r2SCAN run on SrCu₅P₃ (Cmcm, orthorhombic), wavelength: 633, thickness: 10 finished: yellowness b* = -6, chroma C* = 7, share of sunlight that a flat surface absorbs = 53 %, transmittance of daylight through a film 10 nm thick = 38 %, width of the hyperbolic range of photon energy = 0.00 eV, contrast of the reflectance between polarisations at 633 nm = 23 points
r2SCAN run on Mn₃Al₂B₂ (P2/m, monoclinic), wavelength: 532, thickness: 10 finished: yellowness b* = 5, chroma C* = 5, share of sunlight that a flat surface absorbs = 46 %, transmittance of daylight through a film 10 nm thick = 28 %, width of the hyperbolic range of photon energy = 0.00 eV, contrast of the reflectance between polarisations at 532 nm = 4 points
PBEsol run on V₃Sn (Cmcm, orthorhombic), wavelength: 555, thickness: 200 finished: yellowness b* = 1, chroma C* = 2, share of sunlight that a flat surface absorbs = 41 %, transmittance of daylight through a film 200 nm thick = 0.00 %, width of the hyperbolic range of photon energy = 0.00 eV, contrast of the reflectance between polarisations at 555 nm = 10 points
r2SCAN run on Cu₄MnTe₄ (C2/m, monoclinic), wavelength: 633, thickness: 10 finished: yellowness b* = -4, chroma C* = 4, share of sunlight that a flat surface absorbs = 59 %, transmittance of daylight through a film 10 nm thick = 48 %, width of the hyperbolic range of photon energy = 0.00 eV, contrast of the reflectance between polarisations at 633 nm = 5 points
PBEsol run on Pr₅Si₄ (P4₁2₁2, tetragonal), wavelength: 633, thickness: 10 finished: yellowness b* = 1, chroma C* = 1, share of sunlight that a flat surface absorbs = 50 %, transmittance of daylight through a film 10 nm thick = 29 %, width of the hyperbolic range of photon energy = 0.00 eV, contrast of the reflectance between polarisations at 633 nm = 1 points
PBEsol run on Tb₂GeSi (Amm2, orthorhombic), wavelength: 633, thickness: 10 finished: yellowness b* = -3, chroma C* = 3, share of sunlight that a flat surface absorbs = 52 %, transmittance of daylight through a film 10 nm thick = 27 %, width of the hyperbolic range of photon energy = 0.42 eV, contrast of the reflectance between polarisations at 633 nm = 8 points
r2SCAN run on Ti₂FeSi₂ (C2/m, monoclinic), wavelength: 633, thickness: 10 finished: yellowness b* = 5, chroma C* = 5, share of sunlight that a flat surface absorbs = 45 %, transmittance of daylight through a film 10 nm thick = 24 %, width of the hyperbolic range of photon energy = 0.00 eV, contrast of the reflectance between polarisations at 633 nm = 8 points
r2SCAN run on CaYZn4 (Imm2), wavelength: 633, thickness: 10 finished: yellowness b* = 11, chroma C* = 12, share of sunlight that a flat surface absorbs = 33 %, transmittance of daylight through a film 10 nm thick = 37 %, width of the hyperbolic range of photon energy = 0.00 eV, contrast of the reflectance between polarisations at 633 nm = 8 points